Simulation summary

near-interfacial O_i defect in an a-HfO2/a-In2O3 stack, in a-HfO2 0.0 Å from interface 1, nearest neighbours 1 Hf + 2 O when q = +2, 2 Hf + 1 In when q = -2 | TASK (remark: one site in one model; the same calculation in HSE06 missed its lab check) | transition level above valence band of amorphous In2O3 (+1/0): 0.35 eV | transition level above valence band of amorphous In2O3 (0/-2): 1.03 eV